Computed values

Calculations on initially clean Ag(100) after adsorption of 12.0 Cl atoms per nm² (1.33 nm² supercell) with r²SCAN+rVV10 (remark: a rebuilt layer, which a real surface needn't reach; this method missed its lab check on level shifts) yield a vacuum level relative to the Fermi level of 5.68 eV and a Δφ vs. the unmodified surface of 1.41 eV.
Calculations on gaseous TaCl⁺ (quartet, cation of: tantalum monochloride) with ωB97X-D3(BJ) yield a zero-point energy of 0.029 eV and a harmonic wave number ν̃_harm of 470 1/cm.
With PBEsol on rescaled r²SCAN geometries, we obtain for an isolated [10-10] nanowire with a diameter of 0.55 nm, made of osmium (Os) (#194) (8 atoms/cell) (remark: this method missed its lab check on elements' work functions) a workfunction ϕ of 4.77 eV.
With PBEsol on rescaled r²SCAN geometries, we obtain for an extra Cl atom in amorphous TaN (mean over cells, without zero-point energy) (remark: not checked against measurements; an unconverged hop may be higher; the glass itself settled at a saddle, which makes this unsure; leaves out a cell with no converged saddle; for H in metallic glasses such barriers are mostly above the measured ones; a learned potential made the glass) a per-atom permeation barrier relative to gaseous Cl2 of 3.72 eV.
With rev-vdW-DF2, we obtain for loss of one H atom from adsorbed CH2N to the surface, forming HCN* and H*, on Al-terminated CuAl2(001) (θ phase) (remark: not checked against measurements; the surface itself rearranges) a ΔE_rxn (species adsorbed separately) of 0.90 eV.
Calculations on monoclinic ZrO2, space group P21/c, doped with calcium (3.12% of cation sites) and containing 1.56% compensating oxygen vacancies (epitaxial constraint: polar phase (001), biaxial strain -3%, orientation of lowest energy for this phase, 1 SQS, Zr31CaO63) with HSE06 on r²SCAN+rVV10 geometries (remark: not checked against measurements) yield a ΔE_HOMO relative to the polar Pca2_1 film, aligned at the anions of -0.13 eV and a conduction band minimum relative to that of the polar Pca21 film (aligned at the anions) of 0.04 eV.
Calculations on substitutional hafnium at the Zr site in the 180° polarization domain wall lying on (110) in Pca2_1 Hf0.5Zr0.5O2 (with the tetragonal pattern reversed and the polar layers in register, cations ordered in planes that alternate along c, charge 0, defect at (0.5, 0, 0.5) of the non-polar parent's cell, one defect per 74 Å² of wall, wall moving with oxygen crossing the cation plane) with r²SCAN on r²SCAN+rVV10 geometries (remark: not checked against measurements; depends on the cell's width) yield an Ea for the wall step through the defect, easier direction of 0.230 eV, an Ea for the wall step through the defect, harder direction of 0.263 eV, a maximum cumulative energy rise as the domain wall passes the defect, easier direction of 0.281 eV, a highest overall energy barrier for domain-wall motion past the defect in the harder direction of 0.288 eV and a clean-wall barrier for an equal wall area of 0.262 eV.
With HSE06 on r²SCAN geometries, we obtain for an O atom (bonded to 2 In, 1 Ga and 1 Zn; to 3 In and 1 Ga without the defect; 3.30 Å from the defect) at an O vacancy holding one H (charge -1; as H on metal; the missing O was bonded to 1 In, 1 Ga and 2 Zn; nearest metals Ga at 1.5 Å, In at 1.9 Å, Zn at 2.2 Å, In at 3.0 Å and In at 3.6 Å) in a-In–Ga–Zn–O with cation ratio In:Ga:Zn = 2:1:2 (remark: such values missed their lab check; a learned potential made the glass; metals trap two of the electrons, and in HSE06 such forms are almost never as stable as charge +1) a C_Q(¹⁷O) of 3.93 MHz.
Calculations on the gas-phase dissociation GeF4⁻ → GeF3⁻ + F with ωB97M-V//ωB97X-D3(BJ) (remark: not checked against measurements) yield a dissociation energy D_0 of 2.89 eV.
With r²SCAN, we obtain for an O atom (bonded to 2 In and 2 Zn; 3.49 Å from the defect) at an O vacancy (charge 0; the missing O was bonded to 3 In and 1 Zn; nearest metals In at 1.8 Å, Zn at 1.8 Å, In at 2.5 Å, In at 3.1 Å and Zn at 3.6 Å) in amorphous In-Ga-Zn oxide (In:Ga:Zn = 4:2:3) (remark: such values missed their lab check; a learned potential made the glass) a C_Q(¹⁷O) of -2.39 MHz and a quadrupolar asymmetry parameter ηQ of 0.40.
Calculations on the antipolar Pbca phase of Hf0.5Zr0.5O2 with 6.25% of the cations replaced by Y, another 6.25% by Ga and 3.12% of the O atoms removed for charge compensation (σ = 0, single SQS configuration, Hf14Zr14Y2Ga2O62) with GGA-PBEsol (remark: not checked against measurements) yield a pseudocubic short-axis length of 5.024 angstrom, a middle pseudocubic lattice parameter of 5.086 angstrom and a longest pseudocubic lattice parameter of 5.227 angstrom.
Calculations on the reaction Ru(tmm)(CO)3 → Ru(tmm)(CO)2* + CO (Ru(tmm)(CO)3 = tricarbonyl(trimethylenemethane)ruthenium) at a full inhibitor layer of acetylacetone (enol) (bound by Hacac + OH* → C5H7O2* + H2O; 2.8 per nm²), less one molecule per cell, on Cu2O(100) with a bridging OH density of 5.6 nm⁻², as a model of the native oxide on Cu (1.43 nm² periodic slab, gas held at 10 Pa) with transition-state theory on rev-vdW-DF2//r²SCAN+rVV10 (remark: not checked against measurements; from a constrained structure, not a true saddle; with estimated vibrations) yield a log10 of the site-normalized net reaction rate in s⁻¹ at 150 °C, with competing channels neglected of -17.9, a log10 of the site-normalized net reaction rate in s⁻¹ at 250 °C, with competing channels neglected of -14.7 and a log10 of the site-normalized net reaction rate in s⁻¹ at 350 °C, with competing channels neglected of -12.6.
With r²SCAN, we obtain for RuAl (CsCl prototype), Σ5 (210)[001] symmetric tilt GB, Cl on Ru site (solute replacing Ru at 2.1 Å from the GB plane, coverage of 1 atom per 1.19 nm²) (remark: not checked against measurements) a solute binding energy relative to a substitutional site in bulk RuAl, negative if bound of -0.15 eV.
With r²SCAN+rVV10, we obtain for the reaction HCOOH → CHO2* + H* (by C-H scission, on the surface's metal atoms) on bare TiN(100) slab (surface cell area 1.16 nm²) a C–H separation at the saddle point for the bond that breaks of 1.80 angstrom and a lower limit of the transition-state imaginary frequency of 189 1/cm.
With HSE06//r²SCAN+rVV10, we obtain for the reaction O(surface) + F2(g) → 2 F(surface) + 1/2 O2(g) on (010)-oriented α-phase MoO3 (initially adsorbate-free) with 2 F substituted per O removed, at 10.8 O removed per nm² (1.29 nm² supercell) (remark: not checked against measurements; a rebuilt layer, which a real surface needn't reach; the slab may be too thin) an avg. reaction energy, zero to current coverage of -3.59 eV.
Calculations on the gas-phase reaction TiI4 + NH3 → TiI3(NH2) + HI with transition-state theory on CCSD(T)//PBE0-D3(BJ) (remark: not checked against measurements; the barrier from the reactants' complex may be much higher) yield a base-10 logarithm of the per-molecule reaction rate in s⁻¹ at 200 °C and p(co-reactant) = 100 Pa of -4.0, a base-10 logarithm of the per-molecule reaction rate in s⁻¹ at 300 °C and p(co-reactant) = 100 Pa of -2.7 and a base-10 logarithm of the per-molecule reaction rate in s⁻¹ at 400 °C and p(co-reactant) = 100 Pa of -1.7.